crystal & method & ΔE vs. initial structure [eV] \\
\hline
Si: silicon with 1 C and 2 In added, and 2 Si removed, structure 34afb0 & PBEsol & -1.80 \\